Simulation summary

When the Zn_Ga–V_N pair in wurtzite gallium nitride (charge 0, atom: N with 3 Ga at 1.91 to 1.94 Å and 1 Zn at 1.97 Å, 2.0 Å from the defect) is calculated with r2SCAN (remark: the vacancy's electrons may be shared out unevenly), the Bader charge of N (ground state) is -1.59 e and the change in the Bader charge of N (from the perfect crystal) is 0.02 e.
We ran LDA on r2SCAN+rVV10 geometries on an unsupported (10-10) slab of corundum-type α-Ga2O3 (space group R-3c) containing 10 cation layers (reference cell for hkl: 5.0 × 5.0 × 13.4 Å, adsorbate loading per face: 3 H2O per 67 Å²) (remark: not checked against measurements; sensitive to the arrangement of H) and found that its magnitude of the difference between its faces' vacuum levels is 0.00 eV.
We ran r2SCAN on Ni interstitial at the 90° Shockley partial dislocation in Si (silicon) (Fd-3m) (Burgers vector 1/6⟨112⟩, line along ⟨110⟩, glide plane (111), core structure: glide set, with the single-period reconstruction, one defect per 15.4 Å of line) (remark: this method missed its lab check; the clean core has a lower form, which was corrected for) and found that its binding energy to the dislocation (positive if they attract, Fermi level 0.08 eV above the valence band) is 0.66 eV and its binding energy to the dislocation (positive if they attract, Fermi level 0.59 eV above the valence band) is 0.66 eV.
When the breaking of the Al-P bond in a cluster model of AlP, Al(OH)2(H2O)-PH2, on reaction with HF in the aqueous phase (3 additional explicit water molecules, 1 M etchant, direct pathway without an adduct, not the lowest path found) is calculated with r2SCAN-D4/SMD//B3LYP-D4 (remark: this method missed its lab check; the metal has fewer neighbors than in many solids, so may react far more easily than its film; the metal may hold too few waters; ωB97M-V's barriers on metals are below measured ones), the Gibbs energy barrier at 25 °C (largest rise from the reactants or any minimum reached first) is 43.2 kJ/mol.
We ran r2SCAN+rVV10 on rock-salt Zn0.67Mg0.33O with 8.33% of the cations replaced by Li and 4.17% of the O atoms removed for charge neutrality (fully relaxed, single Zn28Mg16Li4O46 SQS) (remark: this method missed its lab check) and found that its energy relative to the wurtzite phase is -35.4 meV per formula unit.
We ran HSE06 on the N_O–Sr_Hf pair in ordered Hf0.5Zr0.5O2 (Pc) (polar orthorhombic phase, Hf and Zr in alternate (001) planes, charge +2, spin 1/2, on the O site with 2 Hf and 1 Zr at a mean 2.11 Å, about C1 symmetry, nucleus: Zr with 6 O at 1.99 to 2.48 Å and 1 N at 2.23 Å, 2.23 Å from the atom with the most spin) (remark: the isotropic part lacks core polarization) and found that its axial ⁹¹Zr hyperfine coupling b (A∥ = a + 2b) is -6.06 MHz.
We ran rev-vdW-DF2 on solid Zn(C11H22N2OPS)2 (C11H22N2OPS has SMILES CC(C)P([S-])(=NC(=O)N1CCCC1)C(C)C) (crystal of discrete molecules packed in P-1, 2 f.u. in the primitive cell) (remark: this method missed its lab check on differences between like compounds; melting and decomposition are ignored; this method overstates metal-organics' vapor pressures, on average over tenfold; a very soft mode may overstate the entropy and pressure; this functional's sublimation energies depend on the pseudopotentials) and found that its log10 of the vapor pressure in Pa (225 °C) is 0.6, its log10 of the vapor pressure in Pa (275 °C) is 2.5 and its log10 of the vapor pressure in Pa (325 °C) is 4.1.
When Si_O in C-type lanthanum oxide is calculated with DD-RSH-CAM (remark: an unsure finite-size correction), the zero phonon line (hole capture at charge +5) is 3.26 eV, the relaxation energy (hole capture at charge +5) is 0.72 eV, the mean phonon energy (hole capture at charge +5) is 50 meV, the lower bound on the Huang Rhys factor (hole capture at charge +5) is 14.4, the classical barrier to nonradiative capture (hole capture at charge +5) is 2.23 eV and the emission peak if radiative (hole capture at charge +5) is 2.54 eV.
When an O atom (bonded to 2 In and 1 Ga; 1.52 Å from the defect) at an O vacancy holding two H (charge +2; as one H on metal and a hydroxyl; the missing O was bonded to 1 In and 2 Ga; nearest metals Ga at 1.8 Å, Ga at 2.0 Å, In at 2.6 Å, In at 3.3 Å and In at 3.3 Å) in amorphous In-Ga mixed oxide with a molar In-to-Ga ratio of 2:1 is calculated with r2SCAN (remark: such values missed their lab check; a learned potential made the glass; includes a lasting rearrangement of the glass; the sign means little, as η is near 1), the quadrupole coupling C_Q of ¹⁷O is 3.98 MHz and the field-gradient asymmetry η is 0.99.
We ran DD-r2SCAN on Sb_Ga in zinc-blende gallium arsenide (energetically preferred configuration in each charge state) and found that its relaxation volume (charge +2, Fermi level at the valence band top) is 16.3 Å³, its relaxation volume (charge +2, Fermi level at the conduction band bottom) is 52.8 Å³, its slope of the formation energy with tensile biaxial strain in the (001) plane (charge +2, Fermi level at the valence band top) is -87 meV/% and its slope of the formation energy with tensile strain under uniaxial stress along [110] (charge +2, Fermi level at the valence band top) is -43 meV/%.
We ran HSE06 ΔSCF on r2SCAN+rVV10 geometries on a C atom (bonded to H and 2 C; one of 5 alike) of intact adsorbed aniline on OH-terminated amorphous Ta2O5 (4.7 OH nm⁻²) (θ = 0.79 nm⁻²) (remark: not checked against measurements; one small patch, and a learned potential made the glass; the surface is metastable, as it has a lower form) and found that its core-level C 1s binding-energy shift (relative to C bonded to H and 2 C in gaseous aniline, a mean over 5 such atoms) is -0.41 eV.
We ran CCSD(T)//ωB97X-D3(BJ) on the gas-phase dissociative ionization e⁻ + Ti(NMe2)(OH)3 → Ti(NMe2)(OH)2 + OH⁺ + 2 e⁻ (remark: not checked against measurements) and found that its thermochemical threshold energy at 0 K is 17.62 eV.
We ran HSE06 on Ga on Mg's site next to a vacancy of O in MgO (Fm-3m) (charge 0, spin 1/2, about C4v symmetry, nucleus: O with 6 Mg at 2.10 to 2.11 Å, 4.51 Å from the atom with the most spin, mean of 4 alike) and found that its isotropic ¹⁷O hyperfine coupling a is -28.2 MHz, its axial ¹⁷O hyperfine coupling b (A∥ = a + 2b) is -2.94 MHz, its net spin on the atom (in its Voronoi cell) is 0.023 electrons, its net s spin on the atom (in its PAW sphere) is 0.003 electrons and its net p spin on the atom (in its PAW sphere) is 0.013 electrons.
We ran rev-vdW-DF2 on the reaction Hf(N(CH3)2)3Cp(g) + (CH3)3CNH2(g) → HfN(s) + CpH(g) + CH3C(CH2)CH3(g) + 5/2 HN(CH3)2(g) + 1/2 CH3NCH2(g) (remark: this method missed its lab check, putting depositions too far uphill) and found that its electronic reaction energy is 1.03 eV, its reaction free energy with each gas at 1 bar (200 °C) is -1.38 eV, its reaction free energy with each gas at 1 bar (300 °C) is -1.84 eV and its reaction free energy with each gas at 1 bar (400 °C) is -2.29 eV.
When the B_C–Ge_Si pair in 4H-silicon carbide (4H polytype, charge +1, spin 1, on the hexagonal site of Si and the quasi-cubic site of C, about C1 symmetry, nucleus: B with 3 Si at 1.93 to 2.00 Å and 1 Ge at 2.04 Å, part of the defect and with the most spin) is calculated with HSE06 (remark: the ground state is unsure; in a test radical the isotropic part was over 25% off the all-electron value), the isotropic ¹¹B hyperfine coupling a is 7.79 MHz and the axial ¹¹B hyperfine coupling b (A∥ = a + 2b) is -10.2 MHz.
We ran HSE06 at r2SCAN's lattice on the N_O–V_O pair in polar orthorhombic hafnium oxide (Pca21) (charge +3, at a 3-fold site of O, C1 symmetry, local vibrational mode: the only one, mainly a stretch of O-N) (remark: its lab check passed, but had no case like this; may lie within the host's longitudinal optical band) and found that its harmonic wavenumber is 889 cm-1.